Calculated properties

| Compound | Space group | Case | observed | Functional | Remark | Result |
|---|---|---|---|---|---|---|
| Mo3ReSe8 | Pmm2 | - | - | rev-vdW-DF2 | - | DOS within ~0.4 eV of E$_F$ 0.242 states/eV per atom |
| MgCdScGa3O8 | R3m | - | - | DFT (PBEsol) | - | average volume per atom 11 Å^3/atom |
| InSc$_2$AlO$_6$ | R3, No. 146 | biaxially strained by +0.5% in the (0001) plane | - | DFT (LDA) | - | average volume per atom 11 Å^3/atom |
| GaN | P6$_3$/mmc, No. 194 | - | GaN (P63mc): density 6.095 g/cm³ | DFT (PBE) | - | calculated density 6.953 g/cc; average distance from each atom to its closest neighbor 2.155 Å; unit cell dimension a 3.009 Å; unit cell dimension c 5.101 Å; shortest interatomic distance involving Ga 2.155 Å |
| LiLaO$_2$ | P4/mmm, No. 123 | - | - | HSE06@PBE | - | calculated bandgap energy 2.6 eV |
| Ti$_2$PdAu | Pmm2, No. 25 | - | - | DFT (PBE) | - | DOS within ~0.2 eV of E$_F$ 1.124 states/eV per atom; mean magnitude of the group velocity on the Fermi surface 2.664 10⁵ m/s |
| K$_4$ZnP$_2$ | C222$_1$, No. 20 | - | - | PET-OMat-S (machine-learned potential) | - | heat of formation -0.4 eV/atom |
| CoCdSb$_2$S$_2$ | Pm, No. 6 | - | - | DFT (PBEsol) | - | average volume per atom 21 Å^3/atom |
| NaLi$_3$C$_2$O$_6$ | C2/m, No. 12 | at 8 gigapascals | - | DFT (PBE) | - | calculated density 2.568 g/cc; average distance from each atom to its closest neighbor 1.566 Å; minimum first-shell distance around O 1.286 Å; maximum first-shell bond length around oxygen 1.295 Å; volumetric strain -23.49 % |
| In$_4$GaAlSb$_6$ | P3m1, No. 156 | - | - | DFT (r2SCAN) | - | bulk modulus K 46 GPa |
| ZrTaC2 | P4/mmm | - | - | DFT (LDA) | - | average volume per atom 12 Å^3/atom |
| ZnAl$_6$SnN$_8$ | Pm, No. 6 | -3% uniaxial deformation along [010] | - | HSE06@PBE | - | calculated lowest direct band-gap energy E$_{dir}$ 3.461 eV |
| Co$_2$NiAl | Fm-3m, No. 225 | at 6 gigapascals | - | DFT (PBE) | - | magnetization M 0.6 μB per atom |
| MgCdZn2Te4 | Cm | - | - | PBE+D3(BJ) | - | heat of formation -0.5 eV/atom |
| AlLuTa$_2$O$_8$ | P2, No. 3 | - | - | DFT (PBEsol) | - | CBM effective mass 2.23 m_0 |
| Sn$_2$Ge$_5$Si | P3m1, No. 156 | shear strain of +1.12% between the [11-20] and [1-100] directions | - | hybrid DFT (HSE06) | doubtful: the step to a band edge, which was taken from another method's bands, may not hold here | calculated bandgap energy 0.0 eV |
| L10 CuNi | P4/mmm, No. 123 | +3% uniaxial deformation along [100] | - | DFT (PBE) | - | lowest zone-center optical phonon frequency (negative if imaginary) 194.4 cm⁻¹ |
| EuSiSb$_2$ | P3m1, No. 156 | - | - | DFT (PBEsol) | - | average volume per atom 31 Å^3/atom |
| Hf$_2$MoN$_3$ | P-3m1, No. 164 | biaxially strained by +1.2% in the (0001) plane | - | PET-OMAD-S (machine-learned potential) | - | average volume per atom 11 Å^3/atom |
| NbWAl10 | P312 | - | - | DFT (PBE) | - | average volume per atom 16 Å^3/atom |
| Sb$_3$N$_5$ | Imm2, No. 44 | - | - | DFT (PBEsol) | doubtful: it relaxed to a cell whose proportions differ from the given one's by over 8% | average volume per atom 13 Å^3/atom |
| B4N3P | Amm2 | - | - | SevenNet-0 (machine-learned potential) | doubtful: it includes the strain energy of another functional's geometry | heat of formation -0.6 eV/atom |
| Ga$_2$AlP$_3$ | I-4m2, No. 119 | - | - | HSE06@PBE | - | calculated bandgap energy 2.3 eV |
| Y2ScAlN4 | P2/m | - | - | RPBE | - | modulus of rigidity (Hill average) 104.2 GPa; isotropic Young's modulus in the Voigt–Reuss–Hill (VRH) scheme 258.4 GPa; ν$_{VRH}$ 0.240; aggregate compressional wave velocity V$_P$ 7.801 km s⁻¹; v$_t$ (polycrystal) 4.564 km s⁻¹ |
| tetragonal perovskite PbTiO$_3$ | - | +1.6% equibiaxial strain in (001), other strain components zero | - | PET-MAD-S 1.6 (machine-learned potential) | - | lowest zone-center optical phonon frequency (negative if imaginary) 90.39 cm⁻¹ |
| Sc$_3$In$_2$N$_5$ | I4/mmm, No. 139 | - | - | DFT (PBEsol) | - | heat of formation -1.1 eV/atom |
| Cu$_2$Sb$_2$Se$_5$ | - | 2D sheet, both in-plane lattice constants changed by +1% | - | DFT (PBE) | - | calculated bandgap energy 0.0 eV |
| SiO2 | Ima2 | +2% biaxial strain in the (001) plane | SiO2 (amorphous): electron mass 0.5 m_e (film, tunnelling effective mass, thermally grown thin oxide, Fowler-Nordheim tunnelling) | WC | - | CBM effective mass 1.19 m_0 |
| TaNbC$_2$ | Imm2, No. 44 | at the lattice parameters of TaNbN$_2$ | - | DFT (PBE) | - | average distance from each atom to its closest neighbor 2.236 Å; average nearest-neighbor distance at the 6-coordinate C site 2.236 Å |
| PtNi$_5$ | P-3m1, No. 164 | - | - | DFT (PBE) | - | DOS within ~0.2 eV of E$_F$ 1.594 states/eV per atom; spin polarization P close to the Fermi level -78.02 %; maximum spin magnetic moment on a single atom 0.728 Bohr magnetons |
| Na$_3$SeS$_2$ | P4/mmm, No. 123 | - | - | MACE-MPA-0 (machine-learned potential) | - | lowest zone-center optical phonon frequency (negative if imaginary) 41.39 cm⁻¹ |
| SnGe | I-4m2 | -1% biaxial strain in the (110) plane | - | PET-OMAD-S (machine-learned potential) | - | average volume per atom 22 Å^3/atom |